First-principles data

Q: What does DFT-HSE06 give for Ba3B6O11F2 [P21]?
A: The computed band gap is 7.08 eV.

Q: What does DFT-HSE06 give for trigonal RbTiIO₆ [P312]?
A: The computed band gap is 3.76 eV.